Calculated properties

crystal, space group, system, method, remark, result
"the aqueous conversion of [Cu(S2O3)(H2O)3] (square pyramidal, doublet, ligand bound by 1 S and 1 sulfuryl O) to [Cu(S2O3)(H2O)5] (octahedral, doublet, ligand bound by 1 S)", -, "balanced by liquid water; ligand, in any protonation state: thiosulfate", r²SCAN-D4/SMD//B3LYP-D4 with no outer waters, not checked against measurements, standard Gibbs energy change at 25 °C 16.0 kJ/mol
the gas-phase dissociative electron attachment e⁻ + HfCl4(NHMe2) → HfCl3(NHMe2)⁻ + Cl, -, -, r²SCAN-D4//ωB97X-D3(BJ), not checked against measurements, thermochemical threshold energy at 0 K 4.53 eV
amorphous In-Ga-Zn oxide (In:Ga:Zn = 5:1:6), -, "90 O atoms, defect-free, quenched sample 3", r2SCAN meta-GGA, not checked against measurements; a learned potential made the glass, "mean initial-state O 1s binding-energy shift (of the 8 bonded to 3 In and 1 Zn, relative to the mean of all) 0.15 eV; mean initial-state O 1s binding-energy shift (of the 6 bonded to 4 In, relative to the mean of all) 0.17 eV; mean initial-state O 1s binding-energy shift (of the 5 bonded to 1 In, 1 Ga and 2 Zn, relative to the mean of all) 0.40 eV; mean initial-state O 1s binding-energy shift (of the 4 bonded to 1 In and 2 Zn, relative to the mean of all) -0.34 eV; mean initial-state O 1s binding-energy shift (of the 11 bonded to 1 In and 3 Zn, relative to the mean of all) -0.02 eV; mean initial-state O 1s binding-energy shift (of the 3 bonded to 3 Zn, relative to the mean of all) -0.43 eV"
cubic BiPtSe, P213, r2SCAN structure, DFT (PBEsol), -, ballistic conductance per area (across the (001) plane) 0.378 ×10¹⁵ S/m²; ballistic conductance per area (across the (110) plane) 0.354 ×10¹⁵ S/m²; ballistic conductance per area (across the (111) plane) 0.363 ×10¹⁵ S/m²